Relaxed structures from a DFT study of the gas-phase oxidative addition Ru(PhEt) + PH3 → RuH(PhEt)(PH2); PhEt: ethylbenzene

They can include metastable forms and fragments. Learned potentials proposed many of the starting structures.

A free molecule (8 C, 13 H, 1 P and 1 Ru atoms, singlet), relaxed in ωB97X-D3(BJ):
23
pbc="F F F"
Ru 0.409 0.855 -0.892
C -0.432 -0.397 2.647
H -1.528 -0.495 2.626
H -0.103 -0.647 3.668
H -0.174 0.654 2.446
C 0.249 -1.312 1.633
H 1.34 -1.276 1.78
H -0.053 -2.361 1.806
C -0.028 -0.987 0.181
C -1.281 -0.467 -0.249
H -2.062 -0.246 0.478
C -1.445 -0.058 -1.593
H -2.355 0.466 -1.891
C -0.425 -0.296 -2.565
H -0.557 0.039 -3.594
C 0.777 -0.921 -2.16
H 1.591 -1.046 -2.876
C 0.99 -1.242 -0.796
H 1.954 -1.636 -0.474
H 1.73 1.582 -1.457
P 0.434 2.731 0.122
H 1.376 3.77 0.039
H -0.404 3.289 1.12

The reactants' complex (8 C, 13 H, 1 P and 1 Ru atoms, triplet), relaxed in ωB97X-D3(BJ):
23
pbc="F F F"
Ru 0.305 1.123 0.811
C -1.924 -1.392 -0.86
H -1.572 -2.076 -0.071
H -2.407 -0.534 -0.367
H -2.684 -1.927 -1.451
C -0.775 -0.914 -1.748
H -0.346 -1.774 -2.293
H -1.168 -0.23 -2.517
C 0.343 -0.213 -1.004
C 1.036 -0.863 0.058
H 0.727 -1.864 0.368
C 2.098 -0.221 0.75
H 2.607 -0.734 1.568
C 2.487 1.095 0.381
H 3.289 1.601 0.921
C 1.815 1.757 -0.683
H 2.1 2.773 -0.963
C 0.745 1.106 -1.361
H 0.219 1.626 -2.165
P -1.33 0.564 2.305
H -2.682 0.936 2.097
H -1.289 0.963 3.665
H -1.592 -0.804 2.561
